Calculations on HgMnTeO₆ (0001) in P312, trigonal with r2SCAN+U yield a specific surface energy of 0.69 J m⁻².
With r²SCAN, we obtain for Hf₆C₅ in C2/m, monoclinic a K0 of 209 GPa.